DFT results

Q: What does ωB97M-V//PBE0-D3(BJ) give for the gas-phase reaction Ir(EtCp)(cod) + HF → IrF(cod) + EtCpH (cod: 1,5-cyclooctadiene) (remark: not checked against measurements)?
A: The 298 K reaction enthalpy is 192.0 kJ/mol, the reaction Gibbs energy, Δ$_{r}$G, at T = 298 K and p = 1 bar is 173 kJ/mol, the reaction Gibbs energy, Δ$_{r}$G, at T = 500 K and p = 1 bar is 159 kJ/mol and the reaction Gibbs energy, Δ$_{r}$G, at T = 700 K and p = 1 bar is 146 kJ/mol.

Q: What does r2SCAN+rVV10 give for HfCl4 adsorbed on a full inhibitor layer of butanethiol (bound by BuSH + OH* → C4H9S* + H2O; 2.7 per nm²), less one molecule per cell, on amorphous TiO$_{2}$ surface with an OH density of 4.1 nm⁻² (1.46 nm² cell) (remark: one patch of a glass that a learned potential made)?
A: The minimum Hf(molecule)–O(surface) distance is 2.18 Å.

Task: estimate the HSE06 result for a Ti atom occupying a Hf lattice site (TiHf) in monoclinic hafnium zirconate (Pc, no. 7) (polar orthorhombic phase, Hf and Zr in alternate (001) planes, charge -2, spin 1, about C1 symmetry, nucleus: Ti with 7 O at 2.15 to 2.41 Å, part of the defect and with the most spin) (remark: not checked against measurements).
Answer: C$_{Q}$(⁴⁷Ti) -24.6 MHz and quadrupolar asymmetry parameter η$_{Q}$ 0.48

Q: What does scalar-relativistic LDA give for the isolated neutral N–Ag diatomic system (lowest electronic state found, head-on collision, by centre-of-mass energy) (remark: not checked against measurements)?
A: The turning-point distance for a collision energy of 1000 eV is 0.4347 Å and the turning-point distance for a collision energy of 3000 eV is 0.281 Å.